Calculated properties

PET-OMAD-S (machine-learned potential) predicts that alpha-ZrSi (biaxially strained by +0.75% in the (010) plane) has an energy relative to the unstrained cell of 1.521 meV/atom and a mean in-plane stress, positive in tension of 1.828 GPa.
PBE predicts that a 2D sheet of TiSTe (uniaxial strain of +1.5% in the sheet plane, transverse to the shortest primitive vector) has a density of states within about 0.2 eV of the Fermi level of 0.284 states/eV per atom.
PBE gives NiMn$_{2}$SnO$_{6}$ (R3) (+3% biaxial strain parallel to (0001), zero out-of-plane strain) a largest spin moment on one atom of 4.043 μB and a mean in-plane stress, positive in tension of 10.76 GPa.
revTPSS predicts that In$_{2}$GaAlSb$_{4}$ (P$\bar{4}$m2) (remark: doubtful: it includes the strain energy of another functional's geometry) has a formation energy of -0.05 eV/atom.
r2SCAN predicts that barium strontium hafnium oxide (BaSrHf2O6) (P4/mmm) (+4.5% shear strain between [001] and [110]) (remark: doubtful: the result may have an error that comes from the set-up or the analysis) has a mean electron effective mass of 0.48 m_e.
GW (G0W0 from PBEsol) predicts that ZrGeO$_{4}$ (Cmmm) has a calculated smallest direct gap of 3.092 eV.
PBE+U predicts that Cu$_{8}$VO$_{6}$ (P6$_{3}$cm) has a volume of 12.8 Å³/atom.
PBEsol gives W$_{2}$MoSi$_{6}$ (C222) (+0.75% [100] uniaxial strain) a longest distance from Mo to its first shell of neighbours of 2.671 Å and a mean transverse strain of -0.143 %.